| Formula | Symmetry | System | Theory | Remark | Theoretical VBM–CBM gap [eV] |
|---|---|---|---|---|---|
| monoclinic Sr$_{2}$In$_{2}$Al | No. 12 | - | HSE12 | - | 0.0 |
| orthorhombic TaAsTe (001) | No. 71 | 6.4 Å film | HSE | - | 0.0 |
| orthorhombic Ag$_{3}$BrI$_{2}$ (010) | No. 44 | 20.2 Å film | r2SCAN+SOC | - | 1.8 |
| monoclinic Ga$_{6}$Te$_{3}$SeS$_{2}$ | No. 8 | sheet, 1 layer | HSE06+D3(BJ) | - | 2.4 |
| trigonal MgBe$_{2}$P$_{2}$ (11-20) | No. 164 | 10.9 Å film | WC | - | 1.2 |
| trigonal MgYAlGe$_{2}$ (11-20) | No. 156 | 8.5 Å film | GGA-PBEsol | doubtful: the gap is so narrow that the bands may be crossed or inverted | 0.0 |
| monoclinic W2ReS3Se3 | Cm | isolated sheet, 2 layers | HSE06+D3(BJ) | - | 0.0 |
| monoclinic Cu$_{4}$Si$_{2}$Se$_{5}$S | No. 8 | - | DFT-LDA | - | 0.8 |